Simulation summary

1. GaIn3N3As in P3m1: r²SCAN formation energy 0.0 eV per atom
2. Ca2Sb in I4/mmm: r²SCAN (remark: doubtful: it includes the strain energy of another functional's geometry) formation energy -1.0 eV per atom
3. Ga2Al2N3Sb in P3m1: GGA-PBEsol (remark: doubtful: it includes the strain energy of another functional's geometry) formation energy -0.8 eV per atom
4. BiScSr2O6 in P4/mmm: GGA-PBE formation energy -2.3 eV per atom
5. Mn3SSe2 in C2/m: LAK (remark: doubtful: it includes the strain energy of another functional's geometry) formation energy -0.9 eV per atom
6. NbMo in R-3m: r²SCAN formation energy 0.3 eV per atom
7. TaNbCSi in Pmm2: DFT-LDA formation energy -0.2 eV per atom
8. Si3GeSn2 in Imm2: RPBE (remark: doubtful: it includes the strain energy of another functional's geometry) formation energy 0.1 eV per atom